Calculated properties

Task: estimate the PBEsol, with HSE06's band energies result for AgMg<sub>2</sub>InTe<sub>4</sub> (silver magnesium indium telluride) [I-42m, tetragonal].
Answer: weighted electron mobility, the mobility times the density-of-states mass to the power 3/2 46 cm²/(V s) and electron mobility along c, where the crystal is tetragonal, trigonal or hexagonal 600 cm²/(V s)

Task: estimate the PBEsol, with HSE06's band energies result for Mg2ZnO3 [P-3m1].
Answer: weighted electron mobility, the mobility times the density-of-states mass to the power 3/2 37 cm²/(V s) and electron mobility along c, where the crystal is tetragonal, trigonal or hexagonal 210 cm²/(V s)

Task: estimate the PBEsol, with HSE06's band energies result for K<sub>3</sub>DySb<sub>2</sub>O<sub>6</sub> [P-3m1, trigonal].
Answer: weighted electron mobility, the mobility times the density-of-states mass to the power 3/2 25 cm²/(V s) and electron mobility along c, where the crystal is tetragonal, trigonal or hexagonal 17 cm²/(V s)

Task: estimate the PBEsol, with HSE06's band energies result for NaPrO<sub>2</sub> (sodium praseodymium oxide) [I4<sub>1</sub>/amd, tetragonal].
Answer: weighted electron mobility, the mobility times the density-of-states mass to the power 3/2 23 cm²/(V s) and electron mobility along c, where the crystal is tetragonal, trigonal or hexagonal 81 cm²/(V s)